Formula	Space group	Case	Theory	Remark	Result
rutile MgF₂	P4₂/mnm	substitutional Si on the F site	DD-RSH-CAM	a charge may not be stable	spectral width of the emission at T = 300 K (h⁺ capture, initial q = +2) 1.08 eV
gaseous NbO2(OH)	-	name: hydroxodioxoniobium	binary-encounter-Bethe (BEB) theory on Hartree-Fock orbitals with an ωB97M-V threshold	not checked against measurements; Hartree-Fock's electronic state may differ from DFT's	electron-impact ionization rate constant (Maxwellian EEDF, T_e = 2 eV) 1e-16 m³/s; electron-impact ionization rate constant (Maxwellian EEDF, T_e = 3 eV) 1e-15 m³/s; electron-impact ionization rate constant (Maxwellian EEDF, T_e = 5 eV) 8.2e-15 m³/s; electron-impact ionization rate constant (Maxwellian EEDF, T_e = 10 eV) 4.9e-14 m³/s
bare W(110)	-	HfI4 adsorbed on a full inhibitor layer of aniline (bound by aniline → C6H6N* + ½ H2; 2.0 per nm²), less one molecule per cell,, 1.48 nm² cell, gas at 10 Pa	transition-state theory on rev-vdW-DF2//r2SCAN+rVV10	not checked against measurements; with estimated vibrations	log10 θ_mol,eq (fractional, non-reactive) at 250 °C 0.0
added Ru atom in a-ZrB₂	-	relaxation started from the biggest holes in the network, averaged over sites	r2SCAN	not checked against measurements; a learned potential made the glass	dissolution energy relative to bulk Ru -0.27 eV